Computed values

## Ca3Ge (space group No. 62)
r2SCAN meta-GGA results
calculated density: 2.50 g/cm^3
ΔE vs. competing phases: 70 meV per atom
energy of cohesion: 3.00 eV/atom
density of states at the Fermi energy: 0.18 per eV per atom